DFT results

Crystal, Space group, Functional, ΔE_f [eV per atom]
NaCd₂ScSe₃S, Cm, MACE-MPA-0+D3(BJ) (machine-learned potential), -0.99